formula	system	method	remark	E_a along the proposed path (from the adsorbed reactant) [eV]
reaction Mo(PhEt)* → Mo* + PhEt* on Mo(111)	PhEt: ethylbenzene	RPBE//rev-vdW-DF2	no saddle, as the path falls straight to the products	1.25
loss of the CH3C(CH2)CHC(CH2)CH2 ligand from Ru(CH3C(CH2)CHC(CH2)CH2)* to the Ru(10-15) surface, leaving Ru*	-	optB88-vdW//rev-vdW-DF2	the same calculation in rev-vdW-DF2 missed its lab check; an earlier saddle may be higher; no saddle, and the path may rise further	0.58